{"compound": "amorphous In-Zn oxide (In:Zn = 2:1)", "system": "In atom (bonded to 4 O; 3.82 Å from the defect) at an O vacancy with one H 2.7 Å away (charge -1; as H on metal; the missing O was bonded to 3 In and 1 Zn; the metals nearest to the vacant site are In at 1.5 Å, In at 2.1 Å, Zn at 2.2 Å, In at 2.4 Å and In at 3.7 Å)", "method": "LAK on r2SCAN geometries", "remark": "such values missed their lab check, which had only other elements; a learned potential made the glass; it may ionize in a larger cell; metals trap two of the electrons, and in HSE06 such forms are almost never as stable as charge +1; the sign means little, as η is near 1", "nuclear quadrupole interaction constant C_Q(¹¹⁵In) [MHz]": -245}